DFT results

LDA predicts that the (010) surface of PtNiSi2 in Pmc21 (11.5 Å film) has a surface formation energy of 2.45 J m-2.
PBEsol gives Sb2AsS2 in No. 12 an average distance between As and its 3 nearest neighbours of 2.620 Å.
PET-MAD-S 1.6 (machine-learned potential) gives hafnium substituting for niobium in Mo2WNbTa2 in No. 35 (substituted fraction x = 1/4) a substitutional energy of 0.18 eV.
PET-MAD-S 1.6+D3(BJ) (machine-learned potential) predicts that indium substituting for gallium in ordered Al0.75Ga0.25As in No. 215 (substituted fraction x = 1/4) has a substitutional energy of 0.21 eV.
PBEsol gives Ti substituting for Zr (site 2 of 2) in HfZr3O8 in Pmm2 (1 in 6) a substitutional energy of 1.43 eV.
r2SCAN gives Cl substituting for Te (next to 3 Ti) in a sheet of TiPtSe2Te2 (1 in 8) (remark: doubtful) a work function φ of 5.14 eV.
r²SCAN+rVV10 predicts that VHfS4 in No. 13 has a net magnetization of 0.17 μB per atom.
r2SCAN predicts that a (010) slab of ordered Cd0.5Zn0.5Se in No. 26 (thickness t = 7.2 Å) has an average distance from each atom to its closest neighbor of 2.496 Å, a z_max − z_min of the slab's atomic positions of 5.184 Å and a minimum interatomic distance of 2.458 Å.
r2SCAN predicts that NiPdPtFe3 in No. 6 has a net magnetization of 1.73 μB per atom.
rVV10 gives the (110) surface of Mn2CdSi in P4/mmm (7.7 Å film) (remark: doubtful: it includes the strain energy of another functional's geometry) a surface formation energy of 1.33 J m-2.
r2SCAN gives Sn substituting for Hf (next to 6 N) in Hf4CN3 in Pm-3m (1 in 16) an a of 4.573 Å, a mean dopant-site bond length (CN = 6) of 2.385 Å and a ΔV_atom/V_atom of 2.122 %.
PBE+D3(BJ) predicts that a (11-20) slab of Ga2NP in No. 160 (thickness t = 7.1 Å) has a VBM depth below vacuum of 5.33 eV.